Simulation summary

Sn₅SSe₅Te₄ (No. 156), in the Pt₅SSe₅Te₄ lattice / DFT (PBE) (remark: doubtful: the average over energy may be far from the value at the Fermi level itself, and can even change the other way) / density of states within about 0.4 eV of the Fermi energy: 0.347 states/eV per atom